DFT results

Rb3Sc2Cl9 (R-3c) by hybrid DFT (HSE06) -> calculated smallest direct band-gap energy Eg,dir 5.31 eV
IrGa15Si8Te8 (C2) by r²SCAN+rVV10 -> rigidity modulus 30 GPa, tensile modulus 77 GPa
Ag16Hg7PdGe8S32 (P1) by DFT (r2SCAN) -> D_calc 5.48 g/cm³, ΔE vs. competing phases 18 meV/atom, cohesive energy Ec 3.08 eV/atom, electronic density of states at the Fermi level N(EF) 0.00 per eV per atom
LaAlSi (I4_1md), (110)-oriented surface by DFT (r2SCAN) -> electron work function 3.62 eV
Ag16ZnBe7Ge8S32 (I-4) by r²SCANh -> calculated Eg 2.60 eV
SrBi2Te4 (R-3m), (0001)-oriented surface by DFT (r2SCAN) -> specific surface energy 0.04 J m-2
Zn16Hf15VO48 (P1) by DFT (r2SCAN) -> K0 190 GPa
Pd13Al2 (P-1), (113) surface by DFT-PBEsol -> specific surface energy 1.65 J m-2